First-principles data

[DFT-r2SCAN] Y₂Rh₄Ga₃Al in #115: hyperbolic window width = 0.00 eV, mean imaginary part of the interband dielectric function from 800 to 2500 nm = 39
[DFT-r2SCAN] Cu₂Zn₃Ga in #12: hyperbolic window width = 0.00 eV, mean imaginary part of the interband dielectric function from 800 to 2500 nm = 36
[DFT-r2SCAN] La₂Mg₄RuCu in #38: hyperbolic window width = 0.00 eV, mean imaginary part of the interband dielectric function from 800 to 2500 nm = 38
[DFT-r2SCAN] Sr3Ca2Pt2 in C2/m: hyperbolic window width = 0.00 eV, mean imaginary part of the interband dielectric function from 800 to 2500 nm = 33